Calculated properties

optB88-vdW//rev-vdW-DF2 predicts that the reaction Ru(dmbd)(CO)* → Ru(CO)* + dmbd* on Ru(10-15) (dmbd: 2,3-dimethylbutadiene) (remark: the same calculation in rev-vdW-DF2 missed its lab check; the saddle has no imaginary mode on a rigid slab; the barrier may be too low, as DFT didn't follow the whole path) has an energy barrier for the surface reaction from the adsorbed initial state of 0.37 eV. RPBE//rev-vdW-DF2 gives the elementary step Mo(OH)Cl4* + * → MoOCl4* + H* on Mo(111) (remark: only an estimate, as no saddle converged; a reactant or product has no intact minimum; further bonds break past the saddle) an energy barrier for the surface reaction from the adsorbed initial state of 1.30 eV.